Within a mean-field microkinetic model on r2SCAN+rVV10//rev-vdW-DF2 (worse than guessing on published processes), plasma-free (thermal) ALD of Mo on Mo(321) (dosing order: CpMo(NO)(CO)2, O3, H2) (doses: 10 Pa for 2 s then 100 Pa for 10 s then 100 Pa for 10 s, with 5 s purges) (remark: this model missed its lab check; every site acts as a step edge in the model; the model has no sink for the precursor's carbon, so any that stays limits growth; saturation is unsure, as dense layers rebuild the surface; no growth of Mo, with solid MoO2 favoured; that may be false, as this functional puts deposition too far uphill) is found to have a net Mo growth per cycle (100 °C) of 0.00 atoms/nm².